{"formula": "the reaction Ir(C2H4)2(Cp)* → Ir(C2H4)2* + (Cp)* on Ir(100)", "xc": "RPBE//rev-vdW-DF2", "remark": "this method puts whole depositions too far uphill; a bond is so stretched that an adsorbate may be little more than its pieces", "ΔE_r (each adsorbed species calculated separately) [eV]": -3.40}
{"formula": "(-111)-oriented monoclinic ZrO2 after surface hydroxylation (4.5 × 10¹⁴ OH/cm² in bridging sites)", "case": "surface O atom (bonded to H and Zr, and to W of the adsorbate; 0.5 Å above the adsorbate-free surface's top heavy atom) beside intact adsorbed WF6, adsorption density 0.75 nm⁻²", "xc": "r2SCAN+rVV10", "remark": "a bond of the surface opens", "internuclear distance of the oxygen-hydrogen bond [angstrom]": 0.97, "internuclear distance of the oxygen-zirconium bond [angstrom]": 2.27, "O–W bond length to the adsorbate [angstrom]": 2.03}